{"formula": "H diffusion along the Σ5 (210)[001] symmetric tilt grain boundary in fcc Rh", "xc": "r2SCAN", "remark": "this method missed its lab check", "segregation energy relative to the most stable site in bulk Rh (negative = favourable) [eV]": -0.46}